(1 1 1)-oriented Mg₂AgAl surface (Fm-3m, no. 225) by r2SCAN -> specific surface energy 0.80 J/m^2
GeVO(PO4) (P-1), (201) surface by r2SCAN -> specific surface energy 0.58 J/m^2
(1 3 1)-oriented Hf₃AlO surface (Cmcm, no. 63) by r2SCAN+rVV10 -> specific surface energy 2.19 J/m^2
(1 0 0)-oriented arsenopyrite-type FeSbS surface, nonmagnetic calculation by r2SCAN -> specific surface energy 1.08 J/m^2
(01-12)-oriented Pt₉Ag₁₇Al surface (R3m, no. 160) by r2SCAN -> specific surface energy 1.34 J/m^2
(1 0 -1)-oriented As₂Se₆S surface (C2/m, no. 12) by r2SCAN+D4 -> specific surface energy 0.26 J/m^2
(0 0 1)-oriented Ag₃In(PO₄)₂ surface (C2/m, no. 12) by r2SCAN -> specific surface energy 0.57 J/m^2
(01-12)-oriented BaAg₂MnV₂O₈ surface (P-3, no. 147) by r2SCAN+U -> specific surface energy 0.63 J/m^2
(1 2 0)-oriented CrCo₄ surface (I4/m, no. 87) by r2SCAN -> specific surface energy 2.49 J/m^2
(0 1 1)-oriented Sc₆Rh₂Al surface (Immm, no. 71) by r2SCAN -> specific surface energy 1.37 J/m^2
(0 0 1)-oriented TlCu₄Te₃ surface (P4/mmm, no. 123) by r2SCAN -> specific surface energy 0.01 J/m^2
(1 1 1)-oriented Ba₂SnSb₃ surface (Pm, no. 6) by r2SCAN+rVV10 -> specific surface energy 0.43 J/m^2
HoRh4Si2 (Pnma), (411) surface by r2SCAN -> specific surface energy 1.93 J/m^2
(1 1 0)-oriented LaC₂IO₆ surface (C2/c, no. 15) by r2SCAN+rVV10 -> specific surface energy 0.69 J/m^2
(3 1 2)-oriented ordered Mg₀.₂Hg₀.₈Te surface (I-4, no. 82) by r2SCAN -> specific surface energy 0.19 J/m^2
(0 0 1)-oriented La₁₆Pd₁₅ZnSb₃₂ surface (I-42m, no. 121) by r2SCAN+rVV10 -> specific surface energy 0.89 J/m^2
(1 0 0)-oriented antiperovskite Mn₃InN surface by r2SCAN -> specific surface energy 1.00 J/m^2
(1 1 0)-oriented Hf₃As surface (C2/c, no. 15) by r2SCAN -> specific surface energy 1.97 J/m^2
(0 1 0)-oriented YFeSi₂ surface (Cmcm, no. 63) by r2SCAN -> specific surface energy 1.49 J/m^2
(0 0 1)-oriented PrFeGe₃ surface (I4mm, no. 107) by r2SCAN -> specific surface energy 1.06 J/m^2
(1 0 0)-oriented BiInS₂ surface (P2₁/m, no. 11) by r2SCAN+rVV10 -> specific surface energy 0.38 J/m^2
(3 1 0)-oriented Fe₈Pt surface (I4/mmm, no. 139) by r2SCAN -> specific surface energy 2.44 J/m^2
(1 0 0)-oriented Pb₂Ti₃O₈ surface (C2/m, no. 12) by r2SCAN+rVV10 -> specific surface energy 0.29 J/m^2
(30-31)-oriented ThMn₂Co₃ surface (P6/mmm, no. 191) by r2SCAN -> specific surface energy 1.80 J/m^2
(1 1 0)-oriented GdNi₉In₂ surface (P4/mbm, no. 127) by r2SCAN -> specific surface energy 1.82 J/m^2
WMo3 (Fm-3m), (111) surface by LDA -> specific surface energy 3.53 J/m^2
(2 0 1)-oriented SmNi₂Sb₂ surface (P4/nmm, no. 129), nonmagnetic calculation by r2SCAN -> specific surface energy 0.94 J/m^2
(1 1 3)-oriented Fe₅Ni₆Ge surface (P4/mmm, no. 123) by r2SCAN -> specific surface energy 2.00 J/m^2
(10-12)-oriented Li₃LaPd₂ surface (P6/mmm, no. 191) by r2SCAN -> specific surface energy 0.84 J/m^2
(0 2 1)-oriented LiHgI₃ surface (Cmc2₁, no. 36) by r2SCAN+rVV10 -> specific surface energy 0.20 J/m^2
Hf3Ge (P42/n), (110) surface by r2SCAN+rVV10 -> specific surface energy 2.13 J/m^2
(1 0 0)-oriented BaNpO₄ surface (Pbcm, no. 57) by r2SCAN -> specific surface energy 0.88 J/m^2